Calculations on Fe2Ti3O8 (C2/m) with PBEsol+DMFT yield a largest lasting moment of a d shell in the paramagnet of 3.813 μB and a largest instantaneous moment of a d shell of 3.846 μB.

With BEEF-vdW, we obtain for orthorhombic In$_2$Al$_2$B$_3$N$_7$ (Imm2) a computed band gap of 1.68 eV.

With HSE06, we obtain for rhombohedral BaB$_2$GeO$_6$ (R-3) (remark: doubtful) a hole mass (harmonic mean over directions) of 2.160 m_e.

Calculations on orthorhombic MnPd$_3$Au$_4$ (Immm) with MACE-MPA-0 (machine-learned potential) yield a volume of 16.7 Å³ per atom.